A substitutional Zr dopant in cubic diamond (C) (uncharged) was studied in PBEsol (partly with r2SCAN force constants) + T-matrix (remark: not checked against measurements; from a small supercell, whose images affect the defect strongly), where its ν_res, lowest resonant scattering frequency of phonons, sharp or broad, from phase shifts equals 5.6 THz.
Within r2SCAN + T-matrix, interstitial Ni in bixbyite In2O3 (space group Ia-3) (charge +4) (remark: not checked against measurements; the defect's scattering is probably a little low; a charged defect's resonance can depend on the cell's size) is found to have a ν_res, lowest resonant scattering frequency of phonons, sharp or broad, from phase shifts of 2.1 THz.
Within r2SCAN + T-matrix, Pb substituting for C in 4H-SiC (4H structure, h site of the C sublattice, charge-neutral defect) (remark: not checked against measurements) is found to have a ν_res, lowest resonant scattering frequency of phonons, sharp or broad, from phase shifts of 3.1 THz.
Within r2SCAN + T-matrix, Si substituting for N in wurtzite GaN (space group P63mc, No. 186) (charge-neutral, 1 unpaired spin) (remark: not checked against measurements; leaves out scattering by the defect's spin or reorientation; the change in the bonds probably reaches beyond the atoms calculated) is found to have a ν_res, lowest resonant scattering frequency of phonons, sharp or broad, from phase shifts of 3.3 THz.
Within PBEsol (partly with r2SCAN force constants) + T-matrix, a H interstitial in AlSb (space group F-43m, No. 216) (in the q = -1 charge state) (remark: not checked against measurements; the defect's scattering is probably a little low; a charged defect's resonance can depend on the cell's size) is found to have a ν_res, lowest resonant scattering frequency of phonons, sharp or broad, from phase shifts of 1.6 THz.
A Fe interstitial in ZB GaAs (neutral charge state, spin magnetic moment 2 μB) was studied in r2SCAN + T-matrix (remark: not checked against measurements; leaves out scattering by the defect's spin or reorientation), where its ν_res, lowest resonant scattering frequency of phonons, sharp or broad, from phase shifts equals 3.5 THz.
Within r2SCAN + T-matrix, Cl on N's site in wurtzite AlN (space group P63mc) (neutral, Cl relaxed off the site) (remark: not checked against measurements; the change in the bonds probably reaches beyond the atoms calculated) is found to have a ν_res, lowest resonant scattering frequency of phonons, sharp or broad, from phase shifts of 3.4 THz.
Within r2SCAN + T-matrix, W substituting for In in GaInZnO4 (space group R3m, No. 160) (ordered structure, charge state +2, 1 unpaired electron) (remark: not checked against measurements; the defect's scattering is probably a little low; a charged defect's resonance can depend on the cell's size; leaves out scattering by the defect's spin or reorientation; the change in the bonds probably reaches beyond the atoms calculated; the real, disordered material conducts heat much less well) is found to have a ν_res, lowest resonant scattering frequency of phonons, sharp or broad, from phase shifts of 2.1 THz.
Vanadium substituting for Si in zinc-blende Ge0.5Si0.5 (space group F-43m, No. 216) (ordered cell, defect charge -1, 2S = 2) was studied in r2SCAN + T-matrix (remark: not checked against measurements; leaves out scattering by the defect's spin or reorientation; the real, disordered material conducts heat much less well), where its ν_res, lowest resonant scattering frequency of phonons, sharp or broad, from phase shifts equals 2.7 THz.
Interstitial H in BN (space group F-43m) (charge -1) was studied in HSE06 (partly with r2SCAN force constants) + T-matrix (remark: not checked against measurements; the defect's scattering is probably a little low; a charged defect's resonance can depend on the cell's size), where its ν_res, lowest resonant scattering frequency of phonons, sharp or broad, from phase shifts equals 10 THz.
Sb on B's site in zinc-blende BP (space group F-43m) (charge +2) was studied in r2SCAN + T-matrix (remark: not checked against measurements), where its ν_res, lowest resonant scattering frequency of phonons, sharp or broad, from phase shifts equals 3.9 THz.
Within PBEsol (partly with r2SCAN force constants) + T-matrix, As substituting for O in wurtzite ZnO (charge-neutral, 1 unpaired spin) (remark: not checked against measurements; leaves out scattering by the defect's spin or reorientation; sensitive to a small gap between the defect's levels) is found to have a ν_res, lowest resonant scattering frequency of phonons, sharp or broad, from phase shifts of 1.7 THz.
Within r2SCAN + T-matrix, As substituting for O in corundum (Al2O3) (charge-neutral, 1 unpaired spin) (remark: not checked against measurements; leaves out scattering by the defect's spin or reorientation) is found to have a ν_res, lowest resonant scattering frequency of phonons, sharp or broad, from phase shifts of 3.4 THz.
Sc on Si's site in diamond cubic Si (space group Fd-3m) (charge +1, Sc relaxed off the site) was studied in r2SCAN + T-matrix (remark: not checked against measurements; rough, as its electronic state depends on the k-points; rough, as an atom is too loosely held to be harmonic; sensitive to a small gap between the defect's levels), where its ν_res, lowest resonant scattering frequency of phonons, sharp or broad, from phase shifts equals 1.7 THz.
Hf substituting for Be in alpha-BeO (in the q = +2 charge state) was studied in HSE06 (partly with r2SCAN force constants) + T-matrix (remark: not checked against measurements; the defect's scattering is probably a little low; a charged defect's resonance can depend on the cell's size; rough, as a distortion around the defect is nearly unstable), where its ν_res, lowest resonant scattering frequency of phonons, sharp or broad, from phase shifts equals 2.5 THz.
Within r2SCAN + T-matrix, F substituting for O in rutile SnO2 (in the q = +1 charge state) (remark: not checked against measurements; the defect's scattering is probably a little low; a charged defect's resonance can depend on the cell's size) is found to have a ν_res, lowest resonant scattering frequency of phonons, sharp or broad, from phase shifts of 6.5 THz.
Fe on Al's site in zinc-blende AlAs (space group F-43m) (charge -1, 4 unpaired electrons) was studied in HSE06 (partly with r2SCAN force constants) + T-matrix (remark: not checked against measurements; the defect's scattering is probably a little low; a charged defect's resonance can depend on the cell's size; leaves out scattering by the defect's spin or reorientation), where its ν_res, lowest resonant scattering frequency of phonons, sharp or broad, from phase shifts equals 2.2 THz.
La substituting for In in zinc-blende InP (space group F-43m, No. 216) (uncharged) was studied in PBEsol (partly with r2SCAN force constants) + T-matrix (remark: not checked against measurements; from a small supercell, whose images affect the defect strongly), where its ν_res, lowest resonant scattering frequency of phonons, sharp or broad, from phase shifts equals 1.1 THz.
Within PBEsol (partly with r2SCAN force constants) + T-matrix, Sn substituting for Ge in rutile GeO2 (uncharged) (remark: not checked against measurements) is found to have a ν_res, lowest resonant scattering frequency of phonons, sharp or broad, from phase shifts of 3.7 THz.
A C interstitial in zinc-blende GaP (space group F-43m, No. 216) (q = +1, 1 unpaired spin) was studied in PBEsol (partly with r2SCAN force constants) + T-matrix (remark: not checked against measurements; the defect's scattering is probably a little low; a charged defect's resonance can depend on the cell's size; leaves out scattering by the defect's spin or reorientation; from a small supercell, whose images affect the defect strongly), where its ν_res, lowest resonant scattering frequency of phonons, sharp or broad, from phase shifts equals 2.1 THz.
Within r2SCAN + T-matrix, Ge substituting for Zn in ZnTe (space group F-43m, No. 216) (uncharged) (remark: not checked against measurements) is found to have a ν_res, lowest resonant scattering frequency of phonons, sharp or broad, from phase shifts of 0.98 THz.
Y substituting for Ga in alpha-Ga2O3 (space group R-3c, No. 167) (uncharged) was studied in r2SCAN + T-matrix (remark: not checked against measurements), where its ν_res, lowest resonant scattering frequency of phonons, sharp or broad, from phase shifts equals 3.2 THz.
Within PBEsol (partly with r2SCAN force constants) + T-matrix, a Fe interstitial in periclase (MgO) (net charge: +3, number of unpaired electrons: 5) (remark: not checked against measurements; the defect's scattering is probably a little low; a charged defect's resonance can depend on the cell's size; leaves out scattering by the defect's spin or reorientation) is found to have a ν_res, lowest resonant scattering frequency of phonons, sharp or broad, from phase shifts of 2.8 THz.